r²SCAN run on Al2 O5 Si1 (space group Cmcm) finished: electron band mass = 0.41 mₑ
r2SCAN+D3(BJ) run on C₁₆H₄F₆P₂Se₂ (space group P-1), at 3 GPa (remark: doubtful: the cell isn't fully relaxed) finished: electron band mass = 2.69 mₑ
r²SCAN run on Li6PO5Br (space group F-43m), +1% biaxial strain in the (001) plane finished: electron band mass = 0.56 mₑ
GGA-PBEsol run on SrCa3SiGe (space group P1) finished: electron band mass = 0.19 mₑ
SOGGA run on Cd2 O8 S1 Te1 (space group P-4m2), at 1 GPa (remark: doubtful: the cell may not be fully relaxed) finished: electron band mass = 0.47 mₑ
WC run on Bi3 Cd1 Cs1 Mg3 (space group Pmm2) finished: electron band mass = 0.06 mₑ
LMBJ run on Cd1 Cl4 K2 (space group C2/m) finished: electron band mass = 0.71 mₑ
vdW-DF-cx run on F12 Mn1 Sn1 Tl4 (space group R-3m), at 6 GPa finished: electron band mass = 7.00 mₑ